Computed values

| Compound | Method | Remark | Result |
|---|---|---|---|
| homogeneous gas reaction RuF5 + SiCl3 → RuF4 + SiCl3F (abstraction route) | PW6B95-D3(BJ)//ωB97X-D3(BJ) | the same calculation in ωB97M-V missed its lab check on transition metals' reaction enthalpies | 298 K reaction enthalpy -382.3 kJ/mol |
| gas-phase reaction MoCp(CO)2(NO) → MoCp(CO)2 + NO | PBE0-D3(BJ) | not checked against measurements; a ground state's spin is unsure | ΔH_298K of reaction 338.1 kJ/mol; reaction entropy at 298 K and 1 bar 173 J/(mol K) |